Computed values

UO3 in #19, (100) facet, 13.0 Å film / HSE / theoretical band gap: 3.68 eV [observed: bulk UO3 (phase not stated): band gap 2.3 eV]
IrCo4Pt in #5 / PBEsol+DMFT / theoretical band gap: 0.00 eV